crystal; system; theory; nearest-neighbor Ge-O distance (charge state +1) [Å]; displacement of Ge from the lattice site in charge state +1 [Å]; nearest-neighbor Ge-O distance (charge state -1) [Å]; displacement of Ge from the lattice site in charge state -1 [Å]
rhombohedral perovskite LaAlO₃; substitutional germanium impurity at the lanthanum site; DD-RSH-CAM; 1.83; 1.14; 2.01; 0.62